DFT results

HSE06 predicts that monoclinic SiO₂ (C2, #5) (-0.8% biaxial strain parallel to (010)) has a longest Si bond length in the first coordination shell of 1.610 Å.

r²SCAN gives monoclinic MoTiSiGe₃ (C2, #5) (-1.5% biaxial strain parallel to (010)) a longest Si bond length in the first coordination shell of 3.336 Å and a strain component in the direction normal to (010) of 1.577 %.

r²SCAN predicts that triclinic Zn₄Si₃GeN₈ (P1, #1) (1.5 GPa) has a longest Si bond length in the first coordination shell of 1.756 Å and a ΔV/V of -0.711 %.

r²SCAN predicts that FeB-type TiSi (Pnma, #62) (-0.5% biaxial strain parallel to (001)) has a longest Si bond length in the first coordination shell of 2.749 Å and a strain component in the direction normal to (001) of 0.249 %.